Simulation summary

With DFT-r2SCAN, we obtain for rhombohedral Sc4Co2IrCu [No. 166] an elastic constant C11 of 188 GPa, an elastic constant C12 of 69.7 GPa, an elastic constant C13 of 68.1 GPa, an elastic constant C33 of 193 GPa, an elastic constant C44 of 58.4 GPa and an elastic constant C14 of -2.8 GPa.
With DFT-r2SCAN, we obtain for PtAu3 [I4/mmm] a mean atomic volume of 16.9 A^3/atom.
Calculations on triclinic ScZrMn17 [No. 1] with DFT-r2SCAN yield an average net Bader charge per Sc atom of 1.57 e, an average net Bader charge per Zr atom of 1.40 e and an average net Bader charge per Mn atom of -0.17 e.
With r2SCAN+rVV10, we obtain for monoclinic PbSiH2F8 [No. 12] a shortest H–F bond length of 1.01 Å, a shortest Si–F bond length of 1.69 Å and a shortest Pb–F bond length of 2.48 Å.
Calculations on Tl2HgPuSe4 [P2/m] with r2SCAN+rVV10 yield a ΔE to next VB (same spin) of 0.13 eV.
Calculations on rhombohedral InRhF6 [No. 148] with DFT-r2SCAN yield a bandgap pressure coefficient α_P of 72.2 meV/GPa, a calculated change in band gap per unit volumetric strain of -2.69 eV, a calculated V(∂E_g^dir/∂V) of -2.69 eV and an incompressibility K of 37.3 GPa.
With DFT-r2SCAN, we obtain for hexagonal Y2Co12As7 [No. 174] a shortest Co–As bond length of 2.23 Å and a shortest Y–As bond length of 2.92 Å.
Calculations on monoclinic GaAl2CrS6 [No. 15] with DFT-r2SCAN yield a magnitude of C_Q(Al) of 3.65 MHz, a highest nuclear quadrupole resonance frequency of aluminum of 0.989 MHz, an EFG V_zz (Cr) of 0.60 ×10²¹ V/m², a (V_xx − V_yy)/V_zz at the Cr site of 0.59, a magnitude of C_Q(Cr) of 2.19 MHz and a highest nuclear quadrupole resonance frequency of chromium of 1.16 MHz.